Computed values

formula & symmetry & system & method & remark & result \\
\hline
orthorhombic Al$_5$As$_3$Se$_3$ & Pmm2 & at 1 GPa & mBJ & - & directionally averaged hole effective mass (harmonic mean) 1.040 m0 \\
triclinic C$_2$H$_7$N$_3$O$_2$ & P$\bar{1}$ & -2.4% biaxial strain in the (010) plane & r2SCAN+D3(BJ) & doubtful & directionally averaged hole effective mass (harmonic mean) 3.393 m0 \\
tetragonal CuPN$_2$ & I$\bar{4}$2d & -0.8% biaxial strain in the (100) plane & GLLB-SC & doubtful & directionally averaged hole effective mass (harmonic mean) 1.713 m0 \\
monoclinic arsenic pentachloride & C2/m & at 2 GPa & r2SCAN+D3(BJ) & - & directionally averaged hole effective mass (harmonic mean) 1.333 m0 \\
C6Al2Cl10N2Te4 & P-1 & - & rVV10 & - & directionally averaged hole effective mass (harmonic mean) 1.750 m0 \\
rhombohedral KClF$_6$ & R$\bar{3}$m & -0.8% biaxial strain in the (11-20) plane & SCAN & doubtful & directionally averaged hole effective mass (harmonic mean) 4.822 m0 \\
triclinic BiF$_4$ & P1 & - & vdW-DF-C09 & - & directionally averaged hole effective mass (harmonic mean) 1.927 m0 \\
cubic ordered Mg$_{0.75}$Zn$_{0.25}$S & P$\bar{4}$3m & - & HLE16 & - & directionally averaged hole effective mass (harmonic mean) 0.875 m0 \\
orthorhombic ordered Mg$_{0.4}$Cd$_{0.6}$Se$_{0.8}$Te$_{0.2}$ & Imm2 & - & WC & doubtful & directionally averaged hole effective mass (harmonic mean) 0.314 m0 \\
stibnite Sb2S3 & Pnma & +2.25% shear strain between [001] and [010] & TM & - & directionally averaged hole effective mass (harmonic mean) 0.802 m0 \\
triclinic ordered CdSe$_{0.5}$S$_{0.25}$Te$_{0.25}$ & P1 & P1 order with 80% unlike pairs & GGA-PBEsol & doubtful: it relaxed to a cell whose proportions differ from the given one's by over 8% & directionally averaged hole effective mass (harmonic mean) 0.188 m0; ΔE relative to the Cm configuration -6.304 meV/atom \\
monoclinic Y$_3$Sc$_3$In$_2$N$_8$ & P2/m & - & LAK & - & directionally averaged hole effective mass (harmonic mean) 0.493 m0 \\
monoclinic HfSn$_2$S$_2$Se$_4$ & Cm & - & vdW-DF-cx & doubtful & directionally averaged hole effective mass (harmonic mean) 0.456 m0 \\
Cs2HfBr5I & I4mm & - & DFT-LDA & - & directionally averaged hole effective mass (harmonic mean) 0.805 m0 \\
monoclinic LuBiH$_2$O$_2$S$_2$ & Pm & on the lattice of YLuH2O2S2 & BLYP & doubtful & directionally averaged hole effective mass (harmonic mean) 0.288 m0 \\
monoclinic Sr$_3$MoO$_6$ & P2$_1$/c & +1% biaxial strain in the (100) plane & GGA-PBEsol & doubtful & directionally averaged hole effective mass (harmonic mean) 4.019 m0 \\